Calculated properties

Q: What does r2SCAN meta-GGA give for a neutral Ti vacancy in MnB2TiO6 in R-3 (40-atom cell, from the pure elements)?
A: The formation energy is 9.75 eV.

Q: What does PET-OMat-S (machine-learned potential) give for neutral v_Ni (site 3 of 5) in CrNi14Ga in P4/mmm, tetragonal (32 atoms per supercell, pure elements as reference)?
A: The formation energy is 1.74 eV.

Task: estimate the GGA-PBEsol result for neutral v_Ge (4-fold site) in La2HfRh4Ge3 in P-4m2, tetragonal (30 atoms per supercell, pure elements as reference).
Answer: formation energy 3.13 eV

Task: estimate the PET-OMat-S (machine-learned potential) result for neutral Pt_Nb in Ta3Nb3Pt2 in R32, rhombohedral (32 atoms per supercell, pure elements as reference).
Answer: formation energy -0.31 eV

Q: What does r2SCAN meta-GGA give for neutral Se_S in Pb3CdSSe3 in P1, triclinic (32 atoms per supercell, pure elements as reference)?
A: The formation energy is 0.02 eV.

Task: estimate the r²SCAN+D4 result for neutral v_S (3-fold site) in Bi4As2S3 in P-3m1, trigonal (36 atoms per supercell, pure elements as reference).
Answer: formation energy 1.76 eV

Q: What does r2SCAN meta-GGA give for neutral v_Si (site 2 of 11) in Ge4Si11C in Cm, monoclinic (32 atoms per supercell, pure elements as reference) (remark: doubtful: it includes the strain energy of another functional's geometry)?
A: The formation energy is 2.90 eV.

Task: estimate the r²SCAN+SOC result for neutral v_Pt (site 4 of 4) in Pt4NiCuAl9 in P1, triclinic (45 atoms per supercell, pure elements as reference) (remark: doubtful: it includes the strain energy of another functional's geometry).
Answer: formation energy 3.75 eV

Task: estimate the MACE-MPA-0 (machine-learned potential) result for neutral Ba_Pr in Ba2PrSbO6 in R-3, rhombohedral (40 atoms per supercell, pure elements as reference).
Answer: formation energy 3.74 eV

Task: estimate the PET-OMat-S (machine-learned potential) result for neutral Zn_i in BaSi2 in P6/mmm, hexagonal (in the barium-rich limit, using a cell of 36 atoms).
Answer: formation energy 2.48 eV

Q: What does HSE06 hybrid DFT give for neutral v_Te (site 2 of 3) in MgCd3SeTe3 in R3m, rhombohedral (32 atoms per supercell, pure elements as reference) (remark: doubtful: it includes the strain energy of another functional's geometry)?
A: The formation energy is 2.82 eV.

Task: estimate the r2SCAN meta-GGA result for a neutral P vacancy in Ge3P4 in P-43m (28-atom cell, Ge-rich).
Answer: formation energy 1.85 eV